Computed values

Task: estimate the r²SCAN result for CdCu2SiSSe3 in Cm.
Answer: average electron effective mass 0.14 m_0

Task: estimate the rev-vdW-DF2 result for AsS3F in Pc (remark: doubtful: it relaxed to a cell whose proportions differ from the given one's by over 8%).
Answer: average electron effective mass 0.40 m_0

Task: estimate the PBEsol result for Mg3Pb3SSe5 in P3m1.
Answer: average electron effective mass 0.31 m_0

Q: What does rVV10 give for C3H5N9 in P-1 (-1.5% biaxial strain in the (001) plane)?
A: The average electron effective mass is 2.42 m_0.

Q: What does HSE06 give for ordered Sn1.5Ge1.5Cl8 in P1 (uniaxially strained by +3% along [100])?
A: The average electron effective mass is 1.25 m_0.

Task: estimate the PBEsol result for SnNa2MgS4 in P-42m.
Answer: average electron effective mass 0.30 m_0

Q: What does LDA give for Li5PSe in P4/mmm?
A: The average electron effective mass is 0.48 m_0.

Task: estimate the PBEsol+D3(BJ) result for C20H24N4O10 in P-1 (at 1.5 gigapascals).
Answer: average electron effective mass 4.40 m_0

Task: estimate the rev-vdW-DF2 result for ordered Ga0.75Al0.25Se0.5S0.5 in P3m1 (uniaxially strained by -1.2% along [1-100]).
Answer: average electron effective mass 0.49 m_0

Task: estimate the r²SCAN result for sodium tetrathiotantalate (Na3TaS4) in I-42m.
Answer: average electron effective mass 1.13 m_0

Experiment gives MoSe2 (P63/mmc) an electron mass of 0.8 m_e (monolayer).
Q: What does r2SCAN+D3(BJ) give for 3R-MoSe2 in R3m (-1% uniaxial strain along [0001])?
A: The average electron effective mass is 0.61 m_0.

Q: What does PBEsol give for BiLuO4 in P21/c?
A: The average electron effective mass is 0.26 m_0.